Simulation summary

LDA run on PtNi2CrN [#123] (remark: doubtful: it includes the strain energy of another functional's geometry) finished: energy of mixing from Ni3PtN and Cr3PtN in the Pm-3m structure = 17.07 meV/atom
r2SCAN+rVV10 run on PtNiCr2N [#123] (remark: doubtful: it includes the strain energy of another functional's geometry) finished: energy of mixing from Ni3PtN and Cr3PtN in the Pm-3m structure = -170.7 meV/atom